Te3Se4 (C2/m) by r2SCAN + SOC (remark: The undoped crystal's own electrons and holes change the coefficient by 10 μV/K or more up to 10²¹ per cm³ at 300 K, up to 10²¹ at 600 K and up to 10²¹ at 900 K, and the second set's often at heavier doping and lower temperature too. Those values, of which some even have their sign reversed, hang on the overlap, and on giving electrons and holes the same relaxation time. r2SCAN can close a real gap. HSE06 gives these bands no gap) -> intrinsic thermopower at 300 K with a scattering rate proportional to the density of states -7 μV/K, intrinsic thermopower at 600 K with a scattering rate proportional to the density of states -4 μV/K, intrinsic thermopower at 900 K with a scattering rate proportional to the density of states -4 μV/K
MnCrO3 (P-1) by r2SCAN+U -> F_vib(50 K) 74 meV/atom, F_vib(100 K) 73 meV/atom, F_vib(200 K) 67 meV/atom, F_vib(298 K) 55 meV/atom, F_vib(600 K) -17 meV/atom, F_vib(1000 K) -168 meV/atom
ScNbPt2Sn2 (Pmn21) by HSE06 + SOC -> intrinsic a-axis conductivity normalised by the relaxation time τ at 600 K 0.0023 ×10¹⁸ per Ω m s, intrinsic a-axis conductivity normalised by the relaxation time τ at 900 K 0.069 ×10¹⁸ per Ω m s, conductivity-to-relaxation-time ratio (undoped, b direction, 600 K) 0.00036 ×10¹⁸ per Ω m s, conductivity-to-relaxation-time ratio (undoped, b direction, 900 K) 0.0094 ×10¹⁸ per Ω m s, relaxation-time-normalized electrical conductivity of the undoped crystal parallel to the c axis at 600 K 0.0014 ×10¹⁸ per Ω m s, relaxation-time-normalized electrical conductivity of the undoped crystal parallel to the c axis at 900 K 0.044 ×10¹⁸ per Ω m s
CaLa2Ta2N6 (I4/mmm) by HSE06 + SOC -> intrinsic σ/τ at 600 K 0.0046 ×10¹⁸ per Ω m s, intrinsic σ/τ at 900 K 0.092 ×10¹⁸ per Ω m s
BaSnS2 (P21/c) by r2SCAN+rVV10 -> F_vib(50 K) 27 meV/atom, F_vib(100 K) 21 meV/atom, F_vib(200 K) -3 meV/atom, F_vib(298 K) -38 meV/atom, F_vib(600 K) -188 meV/atom, F_vib(1000 K) -446 meV/atom
AgPtTeO6 (C2/c), at 300 K by r2SCAN -> median group speed of heat-carrying modes in the direction of best heat conduction 2.1 km s⁻¹, median relaxation time of heat-carrying phonons along the highest-κ direction 16 ps
CuBS2 (P21), holes by r2SCAN + SOC (remark: The undoped crystal's own electrons and holes change the coefficient by 10 μV/K or more up to 10¹⁸ per cm³ at 900 K, and the second set's often at heavier doping and lower temperature too. Those values hang on the gap, and on giving electrons and holes the same relaxation time. r2SCAN usually makes a gap too narrow. HSE06 gives these bands a gap of 1.96 eV) -> Seebeck coefficient at 300 K and a carrier concentration of 1e+18 cm⁻³ 668 μV/K, Seebeck coefficient at 300 K and a carrier concentration of 1e+19 cm⁻³ 471 μV/K, Seebeck coefficient at 300 K and a carrier concentration of 1e+20 cm⁻³ 279 μV/K, Seebeck coefficient at 300 K and a carrier concentration of 1e+21 cm⁻³ 115 μV/K
NaCdSb (Pnma), electrons by r2SCAN + SOC (remark: The undoped crystal's own electrons and holes change the coefficient by 10 μV/K or more up to 10¹⁹ per cm³ at 600 K and up to 10¹⁹ at 900 K, and the second set's often at heavier doping and lower temperature too. Those values hang on the gap, and on giving electrons and holes the same relaxation time. r2SCAN usually makes a gap too narrow. HSE06 gives these bands a gap of 0.43 eV) -> Seebeck coefficient at 900 K and a carrier concentration of 1e+18 cm⁻³ -160 μV/K, Seebeck coefficient at 900 K and a carrier concentration of 1e+19 cm⁻³ -214 μV/K, Seebeck coefficient at 900 K and a carrier concentration of 1e+20 cm⁻³ -168 μV/K, Seebeck coefficient at 900 K and a carrier concentration of 1e+21 cm⁻³ -89 μV/K
orthorhombic GeS2, at T = 300 K by r2SCAN+rVV10 -> lattice component of thermal conductivity (κl) 1.0 W/(m K), isotopically pure lattice thermal conductivity 1.0 W/(m K), lattice thermal conductivity of a polycrystal with 100 nm grains 0.83 W/(m K), phonon thermal diffusivity Dph 0.71 mm²/s, heat capacity at constant volume (Cv) 1.43 MJ/(m³ K), heat-capacity-weighted anharmonic phonon linewidth as a percentage of frequency 2.1
antifluorite Li2Se by r2SCAN -> phonon cut-off frequency ν_max 467 cm-1, maximum ωLO(Γ) 389 cm-1, mean phonon frequency 252 cm-1, ΘD from the first moment of the phonon DOS 484 K, maximum phonon gap width Δω_max 82 cm-1, vibrational zero-point energy 47.0 meV/atom
YVO3 (P63cm), at T = 600 K by r2SCAN+U -> frequency at which the normalised accumulated lattice thermal conductivity reaches 50% 74 cm-1, frequency at which the normalised accumulated lattice thermal conductivity reaches 90% 168 cm-1
Co3Al3Si4 (Im-3m) by r2SCAN -> Co root mean square displacement (1D RMSD) at 298 K 0.060 Å, Al root mean square displacement (1D RMSD) at 298 K 0.089 Å, Si root mean square displacement (1D RMSD) at 298 K 0.073 Å
antifluorite Na2O by r2SCAN -> F_vib(50 K) 45 meV/atom, F_vib(100 K) 44 meV/atom, F_vib(200 K) 32 meV/atom, F_vib(298 K) 12 meV/atom, F_vib(600 K) -92 meV/atom, F_vib(1000 K) -289 meV/atom
SrAgScS3 (P21/m) by r2SCAN -> static dielectric constant 17.7
hawleyite (CdS), holes by PBEsol on HSE06 bands + SOC (remark: The power factor isn't converged with the carriers' mesh of wavevectors) -> 300 K drift mobility 33 cm²/Vs, weighted carrier mobility at 300 K 68 cm²/Vs, diffusivity at 300 K 0.85 cm²/s, transport lifetime τtr at 300 K 19 fs, percentage of resistivity due to acoustic-phonon scattering, rounded to the nearest 5 percent 10, 300 K effective mass for conductivity calculations 1.0 m0
VBSe3 (R-3), at 600 K by r2SCAN+rVV10 -> median group speed of heat-carrying modes in the direction of best heat conduction 2.2 km s⁻¹, median relaxation time of heat-carrying phonons along the highest-κ direction 5.1 ps
6H-perovskite Ba3FeRu2O9, at T = 600 K by r2SCAN+U -> phonon frequency below which 50% of the heat is carried for a grain size of 100 nm 64 cm-1, phonon frequency below which 90% of the heat is carried for a grain size of 100 nm 214 cm-1
SrAgScTe3 (P21/m) by HSE06 + SOC -> equilibrium electron-hole pair density of the undoped crystal at 600 K 1.3e+16 cm^-3, equilibrium electron-hole pair density of the undoped crystal at 900 K 3.6e+17 cm^-3
MnFe4SiB2 (I4/mcm) by r2SCAN -> average on-site force constant of Mn 261 N/m, average on-site force constant of Fe 194 N/m, average on-site force constant of Si 236 N/m, average on-site force constant of B 174 N/m
orthorhombic CsClO4, holes by HSE06 + SOC (remark: The holes are so heavy that they may hop rather than move in bands, which the calculation assumes) -> Seebeck coefficient at 600 K and a carrier concentration of 1e+18 cm⁻³ 911 μV/K, Seebeck coefficient at 600 K and a carrier concentration of 1e+19 cm⁻³ 712 μV/K, Seebeck coefficient at 600 K and a carrier concentration of 1e+20 cm⁻³ 514 μV/K, Seebeck coefficient at 600 K and a carrier concentration of 1e+21 cm⁻³ 315 μV/K
AgMg2InSe4 (Cm), at T = 300 K by r2SCAN+rVV10 -> lattice component of thermal conductivity (κl) 1.1 W/(m K), isotopically pure lattice thermal conductivity 1.1 W/(m K), lattice thermal conductivity of a polycrystal with 100 nm grains 0.91 W/(m K), phonon thermal diffusivity Dph 0.73 mm²/s, heat capacity at constant volume (Cv) 1.46 MJ/(m³ K), heat-capacity-weighted anharmonic phonon linewidth as a percentage of frequency 4.9
Y3Ni6Al2 (Im-3m) by r2SCAN -> (1/ρ)(dρ/dT) at 300 K 0.37 % per K, resistivity ρ at T = 77 K 8.5 micro-ohm cm, resistivity of a 8 nm nanowire along the most favorable of the three axes at 300 K 98 micro-ohm cm, current-weighted electron mean free path at 300 K 5.4 nm, transport relaxation time τtr (Drude model, 300 K) 17 fs, electronic thermal conductivity from the Wiedemann–Franz law at 300 K 12 W/(m K)
ZnSe by r2SCAN (remark: signs depend on the cell's orientation) -> piezoelectric constant d14 0.1 pC/N; vs experiment: piezoelectric coefficient d14 1.1 pC/N (sphalerite, single crystal)
La3BeAlS7 (P63) by r2SCAN -> phonon cut-off frequency ν_max 548 cm-1, maximum ωLO(Γ) 546 cm-1, mean phonon frequency 220 cm-1, ΘD from the first moment of the phonon DOS 422 K, maximum phonon gap width Δω_max 79 cm-1, vibrational zero-point energy 40.9 meV/atom